According to HSE06, samarium incorporated on the zinc sublattice (Sm_Zn) in ZnMgSeS in R3m (remark: 4f levels left out) has a (+1/0) level relative to the valence band maximum of 2.98 eV and a donor ionization energy (+1/0) of 0.04 eV.
According to HSE06, C on Sb's site in CdGaSbSe in R3m has an acceptor ionization energy (0/-1) of 0.03 eV and a (0/-1) level's depth below the conduction band minimum of 0.94 eV.
According to r2SCAN, an yttrium–silicon defect pair (Y_Hf–Si_Hf) in baddeleyite-type HfO₂ has an acceptor ionization energy (0/-1) of 0.41 eV.
At the r2SCAN with HSE06 band edges level, lanthanum incorporated on the barium sublattice (La_Ba) in double perovskite WMgBa₂O₆ in Fm3̄m (remark: further charges may be stable) shows a (+1/0) level relative to the valence band maximum of 3.62 eV and a donor ionization energy (+1/0) of 0.70 eV.
At the r2SCAN with HSE06 band edges level, O vacancy in Zn2TiO4 in P4322 (site 8d at 0.02 0.26 0.25) (remark: further charges may be stable) shows a (+2/0) level relative to the valence band maximum of 2.80 eV and a (+2/0) level's depth below the conduction band minimum of 1.36 eV.
According to HSE06, hydrogen at an interstitial site (Hᵢ) in La₂O₂Se in P3̄m1 has a (+1/-1) level relative to the valence band maximum of 1.78 eV and a (+1/-1) level's depth below the conduction band minimum of 1.60 eV.
At the r2SCAN with HSE06 band edges level, O vacancy in MgO in Fm-3m (remark: further charges may be stable) shows a (+2/+1) level relative to the valence band maximum of 2.58 eV, a (+2/+1) level's depth below the conduction band minimum of 3.96 eV, a (+1/0) level relative to the valence band maximum of 3.92 eV and a donor ionization energy (+1/0) of 2.63 eV.
According to HSE06, niobium incorporated on the hafnium sublattice (Nb_Hf) in HfSrSi₃O₉ in P6̄c2 has a (+1/0) level relative to the valence band maximum of 3.84 eV, a donor ionization energy (+1/0) of 2.71 eV, an acceptor ionization energy (0/-1) of 5.21 eV and a (0/-1) level's depth below the conduction band minimum of 1.34 eV.
According to HSE06, a bismuth vacancy (V_Bi) in rhombohedral Bi₂Te₃ in R3̄m has a (+3/+1) level relative to the valence band maximum of 0.03 eV, a (+3/+1) level's depth below the conduction band minimum of 0.84 eV, a (+1/-3) level relative to the valence band maximum of 0.41 eV and a (+1/-3) level's depth below the conduction band minimum of 0.45 eV.
According to r2SCAN+rVV10 with HSE06 band edges, lanthanum incorporated on the mercury sublattice (La_Hg) in HgCd₃Se₄ (mercury cadmium selenide) in P4̄3m (remark: further charges may be stable) has a (+1/0) level relative to the valence band maximum of 1.06 eV and a donor ionization energy (+1/0) of 0.01 eV.
At the r2SCAN+rVV10 with HSE06 band edges level, a silicon vacancy (V_Si) in Ba₂SiSe₄ in P2₁/m shows a (+2/+1) level relative to the valence band maximum of 0.40 eV, a (+2/+1) level's depth below the conduction band minimum of 2.85 eV, a (+1/0) level relative to the valence band maximum of 0.85 eV, a donor ionization energy (+1/0) of 2.40 eV, a (0/-2) level relative to the valence band maximum of 1.35 eV and a (0/-2) level's depth below the conduction band minimum of 1.90 eV.
According to r2SCAN with HSE06 band edges, nitrogen incorporated on the selenium sublattice (N_Se) in AlGaCu₂Se₂S₂ in C2 (remark: further charges may be stable) has an acceptor ionization energy (0/-1) of 0.45 eV and a (0/-1) level's depth below the conduction band minimum of 1.72 eV.